With vdW-DF2, we obtain for a (001) film of Cu4MgP2 (about 9 Å thick (on the ordered crystal's own axes)) a density of states within about 0.2 eV of the Fermi level of 0.161 states/eV per atom.